r2SCAN meta-GGA gives Y6ZnGe2S14 (P3) an electronic dielectric constant of 6.79, an ionic contribution to the dielectric constant of 9.95, an index of refraction of 2.61, a birefringence Δn of 0.042, a normal-incidence reflectivity from ε∞ of 0.198 and an electronic polarizability of 76.5 Å³ per formula unit. r2SCAN meta-GGA gives BaSiN2 (Cmce) an electronic dielectric constant of 4.90, an ionic contribution to the dielectric constant of 10.3, an index of refraction of 2.21, a birefringence Δn of 0.067, a normal-incidence reflectivity from ε∞ of 0.143 and an electronic polarizability of 8.23 Å³ per formula unit. r2SCAN meta-GGA predicts that irarsite (IrAsS) (P213) has an electronic dielectric constant of 13.8, an ionic contribution to the dielectric constant of 3.04, an index of refraction of 3.72, a birefringence Δn of 0.000, a normal-incidence reflectivity from ε∞ of 0.332 and an electronic polarizability of 9.49 Å³ per formula unit. HSE06 hybrid DFT predicts that InCrO3 (R-3) has an electronic dielectric constant of 4.57, an index of refraction of 2.14, a birefringence Δn of 0.042, a normal-incidence reflectivity from ε∞ of 0.132 and an electronic polarizability of 7.28 Å³ per formula unit. HSE06 hybrid DFT gives CaSi2B2O8 (Pnma) an electronic dielectric constant of 2.64, an index of refraction of 1.62, a birefringence Δn of 0.005, a normal-incidence reflectivity from ε∞ of 0.057 and an electronic polarizability of 11.5 Å³ per formula unit. As measured, it has a refractive index of 1.633 (danburite, at 589 nm) and a size of the birefringence of 0.006 (danburite, single crystal, at 589 nm). HSE06 hybrid DFT gives AgBi2SbO6 (R3) an electronic dielectric constant of 5.14, an index of refraction of 2.27, a birefringence Δn of 0.078, a normal-incidence reflectivity from ε∞ of 0.150 and an electronic polarizability of 20.3 Å³ per formula unit. r²SCAN+U and PBEsol+U gives MnSn2SbO8 (Cmmm) an electronic dielectric constant of 5.19, an ionic contribution to the dielectric constant of 7.61, an index of refraction of 2.28, a birefringence Δn of 0.144, a normal-incidence reflectivity from ε∞ of 0.152 and an electronic polarizability of 19.2 Å³ per formula unit. r2SCAN meta-GGA predicts that AlTaO4 (C2/m) has an electronic dielectric constant of 3.65, an ionic contribution to the dielectric constant of 7.44, an index of refraction of 1.91, a birefringence Δn of 0.087, a normal-incidence reflectivity from ε∞ of 0.098 and an electronic polarizability of 7.89 Å³ per formula unit.